Formula; Space group; Case; Method; Remark; Result
clean (-111) face of ZrO2 in the monoclinic phase; -; Ga atom (bonded to 3 C, and to O of the surface) of intact adsorbed GaEt3, 0.75 nm⁻² coverage; r²SCAN on r²SCAN+rVV10 geometries; -; "Bader charge of Ga (ground state) 1.36 e; Bader charge of Ga (with the core hole, counting its charge) 1.63 e; adsorbate's gain of Bader electrons with the core hole (which overstates the charge transfer) 0.19"
HfZrO4; Pc; Ga on Hf's site next to Y on Zr's site, polar orthorhombic phase, Hf and Zr in alternate (001) planes, charge 0, atom: Ga with 6 O at 1.87 to 2.30 Å, part of the defect; r2SCAN meta-GGA; -; Bader charge of Ga (ground state) 1.98 e
pristine β-Ga2O3(010); -; "surface Ga atom (bonded to 4 O, and to Cl of the adsorbate; 0.3 Å below the adsorbate-free surface's top heavy atom) beside reacted HfCl4 (split into Cl3Hf (on Ga and O) and Cl (on Ga)), 0.73 nm⁻² coverage"; r²SCAN on r²SCAN+rVV10 geometries; "the surface is metastable, as it has a lower form; other products may be lower"; "Bader charge of Ga (ground state) 1.89 e; Bader charge of Ga (with the core hole, counting its charge) 2.25 e"
cubic gallium arsenide; -; (O_As–Mg_Ga) defect complex, in the q = 0 charge state; r2SCAN meta-GGA; -; "Bader charge of Ga (mean over 2 atoms 2.5 Å from the defect's centre) 0.92 e; Bader charge of As (one atom 3.1 Å from the defect's centre) -0.90 e; Bader charge of As (mean over 2 atoms 3.3 Å from the defect's centre) -0.89 e; Bader charge of Ga (one atom 3.6 Å from the defect's centre) 0.64 e; Bader charge of As (mean over 2 atoms 3.8 Å from the defect's centre) -0.68 e; Bader charge of As (mean over 2 atoms 4.0 Å from the defect's centre) -0.68 e"
clean In0.5Ga0.5As(110) slab; -; "surface Ga atom (bonded to 3 As, and to Cl of the adsorbate; 0.4 Å below the adsorbate-free surface's top heavy atom) beside reacted Si2Cl6 (split into Cl5Si2 (on As) and Cl (on Ga)), 0.69 nm⁻² coverage"; r²SCAN on r²SCAN+rVV10 geometries; "the alloy is an ordered stand-in; other products may be lower"; "Bader charge of Ga (ground state) 0.94 e; Bader charge of Ga (with the core hole, counting its charge) 0.94 e"
gallium interstitial in amorphous Ni60Nb40; -; starting positions at the largest voids, after relaxation, mean over sites; r2SCAN meta-GGA; a learned potential made the glass; "Bader charge of Ga (at rest) -0.20 e; Bader volume of Ga (at rest) 13.5 Å³; magnetic moment of Ga (at rest) 0 μB; distance from Ga to its nearest atom (at rest) 2.30 Å"
titanium diboride; P6/mmm; interstitial Ga diffusion; r2SCAN meta-GGA; -; "Bader charge of Ga (in the lowest state) -0.18 e; magnetic moment of Ga (in the lowest state) 0 μB; relaxation volume (in the lowest state) 20.2 Å³; shortest Ga-B distance (in the lowest state) 1.94 Å; shortest Ga-Ti distance (in the lowest state) 2.45 Å"
clean GaN(10-10) slab; -; "surface Ga atom (bonded to 3 N, and to O of the adsorbate; 0.1 Å below the adsorbate-free surface's top heavy atom) beside reacted AlMe2(OiPr) (split into C4H10AlO (on Ga and N) and CH3 (on Ga)), 1.01 nm⁻² coverage"; r²SCAN on r²SCAN+rVV10 geometries; other products may be lower; "Bader charge of Ga (ground state) 1.65 e; Bader charge of Ga (with the core hole, counting its charge) 1.97 e"